Computed values

Compound & Symmetry & System & Functional & Remark & Result \\
\hline
germanium (Ge) & Fd-3m & stretched equally in all directions within (100), thickness unconstrained & r²SCAN & - & relative volume change at 0.8% biaxial strain 1.0 %; relative volume change at 2% biaxial strain 2.6 %; relative volume change at 4% biaxial strain 5.1 %; relative volume change at 6% biaxial strain 7.5 %; relative volume change at 8% biaxial strain 9.7 %; relative volume change at 10% biaxial strain 11.7 % \\
HfO2 in the amorphous state & - & reaction Hf-O + NH3 → Hf-NH2 + H-O of one molecule with one Hf-O bond, bond with min. E_TS among those tested & r2SCAN+rVV10 & barely checked against measurements; a learned potential made the glass; probably about 0.2 eV too low, to judge by coupled cluster on molecules; the search is unsure in glasses with a metal; the attacked bond doesn't fully break; includes the molecule's move from another atom, where it may react more easily & reaction barrier measured from the molecule's most stable state beside the bond 0.71 eV \\
pristine (100) surface of TiN & - & MoCl5 adsorbed on a full inhibitor layer of 1,3-dimethylimidazol-2-ylidene (bound by IMe → C5H7N2* + ½ H2; 3.4 per nm²), surface cell area 1.78 nm² & r2SCAN+rVV10 & not checked against measurements & adsorption energy of the intact molecule, negative when bound -4.88 eV \\
molybdenite (moly disulfide) & P63/mmc & N incorporated on the S sublattice complexed with a H interstitial, 2H polytype, at the measured lattice, charge 0, atom: Mo with 1 N at 2.09 Å and 5 S at 2.40 to 2.41 Å, 2.1 Å from the defect & r2SCAN ΔSCF & such values missed their lab check, which had only other elements & Mo 3d core-level shift (CLS) referenced to the ideal bulk crystal 0.07 eV; initial-state component of the molybdenum 3d XPS chemical shift, referenced to the defect-free host 0.06 eV; core-hole screening component of the molybdenum 3d XPS chemical shift vs. the defect-free crystal 0.01 eV \\
wurtzite AlN with Sc on 45.8% of the cation sites & - & stress-free, one quasi-random Al26Sc22N48 cell, single domain & r²SCAN & functionals disagree widely & piezoelectric stress coefficient e33 3.12 C/m² \\
LuZn3 & Pnma & r2SCAN structure, axes b < a < c & LAK & - & v_F (Fermi-surface average) 6.02 ×10⁵ m/s \\
the gas-phase reaction ZnCpCl → ZnCp + Cl & - & - & ωB97M-V//PBE0-D3(BJ) & - & bond dissociation enthalpy (BDE) at 298 K 428.0 kJ mol⁻¹; ΔG (298 K, 1 bar) 389 kJ mol⁻¹; ΔG (500 K, 1 bar) 360 kJ mol⁻¹; ΔG (700 K, 1 bar) 332 kJ mol⁻¹ \\
rocksalt-structured MgO & - & (111) layer biaxially strained by +1%, R-3m space group & r2SCAN+rVV10 & not checked against measurements & fraction of O character at the top of the valence band 0.98; oxygen character of the conduction-band-edge states 0.51; magnesium character of the conduction-band-edge states 0.49 \\
transfer of one Cl atom from adsorbed Al(Me-amd)Cl2 to the Al/Sc-terminated Al3Sc(111) surface to give adsorbed Al(Me-amd)Cl & - & Me-amd: N,N'-dimethylacetamidinate & optB88-vdW//rev-vdW-DF2 & this method puts whole depositions too far uphill; a pose with a barely broken bond is lower & ΔE_r (each adsorbed species calculated separately) -0.26 eV \\
dissociation of adsorbed CH2CHCHCH2 into adsorbed CH2CHCCH2 and H on Rh(211) & - & - & r2SCAN+rVV10//rev-vdW-DF2 & the same calculation in rev-vdW-DF2 missed its lab check; the slab's lower magnetic state isn't used & forward activation barrier from the adsorbed reactant 0.99 eV; E_TS relative to the gas-phase reactant -2.31 eV \\
reaction Ir(cyclo[C(CHCH3)CHCHCHCH])* → Ir* + cyclo[C(CHCH3)CHCHCHCH]* on Si-terminated IrSi(011) (axes b < a < c) & - & - & RPBE//rev-vdW-DF2 & this method puts whole depositions too far uphill & ΔE_r (each adsorbed species calculated separately) 1.73 eV \\
the gas-phase oxidative addition Pt(CH3)2 + H2O → PtH(CH3)2(OH) & - & - & ωB97M-V//ωB97X-D3(BJ) & - & Eckart tunneling correction factor for the highest transition state at 100 °C 1.7; Eckart tunneling correction factor for the highest transition state at 200 °C 1.4; Eckart tunneling correction factor for the highest transition state at 300 °C 1.3; Eckart tunneling correction factor for the highest transition state at 400 °C 1.2 \\
Ru(0001) slab with an ordered (2×2) overlayer of O adatoms in threefold hcp positions (¼ monolayer) & - & Pt atom (in C8H13Pt; bonded to 7 C, and to 2 Ru of the surface) of the adsorbed product of the step Pt(MeCp)Me3 → Pt(MeCp)Me2* + Me*, surface coverage 0.99 nm⁻² & RPBE ΔSCF on r2SCAN+rVV10 geometries & its lab check passed, but had no case like this; its calibration, in a metal, may not carry over; the product may have lower forms; less sure for a transition metal in a compound & Pt 4f7/2 core-level binding energy (CLBE, Fermi-level reference, aligned to one measured peak) 72.56 eV \\
4H-carborundum & - & C-on-Si antisite defect complexed with a H interstitial, 4H polytype, charge -1, Cs symmetry, local vibrational mode: the 3rd highest of 3, a bend or wag of H across its bond to C & HSE06 at r2SCAN's lattice & - & harmonic vibrational wavenumber 1358 cm^-1 \\
the reaction Ru(C2H5)Cl3* → RuCl3* + C2H5* on Al-terminated RuAl(100) & - & - & RPBE//rev-vdW-DF2 & - & forward activation barrier from the adsorbed reactant 1.27 eV \\
pristine Cu(111) & - & ordered monolayer of C6H6O (R-OH → RO* + ½ H2, R = phenyl), surface density 4.55 molecules per nm², 2 in each cell & rev-vdW-DF2 & this kind of calculation missed its lab check; such tilts were far too large & average angle between the molecular tails and the surface normal 3 degrees \\
gas-phase reaction Al(N(CH3)2)2(MeCp) → Al(N(CH3)2)2 + MeCp & - & - & a collision-limit estimate on ωB97M-V//PBE0-D3(BJ) with Lindemann falloff & not checked against measurements & log10 of the upper-bound first-order rate constant (s⁻¹) at 300 °C under 100 Pa of N2 -9.3 \\
amorphous oxide of Ga and Zn in the atomic ratio 1:2 & - & Zn atom (bonded to 4 O at 1.92 to 2.09 Å), pristine, quenched model 2 & HSE06 on r2SCAN geometries & such values missed their lab check; a learned potential made the glass & ⁶⁷Zn quadrupole coupling C_Q (eQV_zz/h) 22.6 MHz \\
reduced-density amorphous InGaZnO4 (ρ = 5.53 g cm⁻³) & - & O atom (bonded to 2 Ga and 1 Zn; 2.97 Å from the defect) at an O vacancy (charge 0; the missing O was bonded to 1 In, 2 Ga and 1 Zn; nearest metals Ga at 1.7 Å, Zn at 1.8 Å, In at 2.4 Å, Ga at 2.5 Å and Ga at 3.4 Å) & LAK on r2SCAN geometries & such values missed their lab check; a learned potential made the glass & ¹⁷O C_Q 5.52 MHz \\
(0001)-oriented wurtzite Al0.67Sc0.33N between short-circuited carbon-terminated TaC(111) electrodes & - & 8 cation layers, ordered alloy whose minority cations form zigzag chains, rocksalt TaC pseudomorphic to the film, single ferroelectric domain, abrupt junctions & PBEsol with a finer k-mesh on r2SCAN+rVV10 geometries & the same calculation in HSE06 missed its lab check & φ_Bn at the interface where P points from the electrode into the film 1.43 eV; electron barrier Φ_e at the interface with positive bound polarization charge 1.82 eV; φ_Bp at the interface where P points from the electrode into the film 1.45 eV; hole barrier height for polarization directed toward the interface 1.06 eV \\
As occupying Si sites at the coincidence-lattice interface of tetragonal WSi2(110) against Ti-terminated TiN(111) & - & one solute atom per 0.71 nm², with TiN strained 1.2% and 0.4% to fit a 4:9 surface-cell match at 0.2° rotation & RPBE & the same calculation in r2SCAN missed its lab check; an idealized interface, with no sites tried inside the TiN; the conductor would break within itself first & Rice-Wang change in work of separation per solute atom, solute on the WSi2 fracture surface (negative if embrittling) -0.76 eV \\
gaseous SiMe2(NH2) & - & name: amidodimethylsilicon & B2GP-PLYP-D3(BJ)//ωB97X-D3(BJ) & not checked against measurements & vertical IP 6.77 eV; IP_ad 5.64 eV; vertical EA 0.07 eV; electron affinity (adiabatic) 0.68 eV; vertical detachment energy (VDE) of the anion 1.42 eV \\
aqueous conversion of [TiO(NO3)(OH)(H2O)3] (distorted octahedral, singlet, ligand bound by 1 O) to [TiO(NO3)(OH)(H2O)2] (octahedral, singlet, ligand bound by 2 O) & - & balanced by liquid water; ligand, in any protonation state: nitrate & ωB97M-V/SMD//B3LYP-D4 with no outer waters & not checked against measurements & ΔG° at 25 °C -3.4 kJ mol⁻¹ \\
one Mo atom on free-standing monolayer 1H-MoS2 with Re in place of one Mo & - & - & HSE06+rVV10 on r2SCAN+rVV10 geometries & not checked against measurements; assumes that the spin changes freely; a lower state that displaces an atom of the sheet isn't counted & activation energy for penetration of the sheet from its lowest-energy site 2.05 eV \\